compound  symmetry  functional  result
Sr2Pd6SnP  R-3m  r²SCAN  interband ε_2 at 0.5 eV 53; interband ε_2 at 0.75 eV 38; interband ε_2 at 1 eV 24; interband ε_2 at 1.25 eV 14; interband ε_2 at 1.5 eV 13; interband ε_2 at 2 eV 17
Na3Eu2(BO3)3  Amm2  r²SCAN  electron effective mass 13.00 m₀